Simulation summary

Q: What does r²SCAN give for Sn₇Se₅Te₂ [R3̄m] (at the lattice parameters of Pb₇Se₅Te₂)?
A: The average nearest-neighbor distance is 3.127 Å and the average Sn-site bond length (6 nearest neighbors) is 3.140 Å.

Task: estimate the r²SCAN result for Ba₂CuNiGe₆ [Amm2] (at the lattice parameters of Ba₂CuAgGe₆).
Answer: average nearest-neighbor distance 2.688 Å and average Ni-site bond length (5 nearest neighbors) 2.468 Å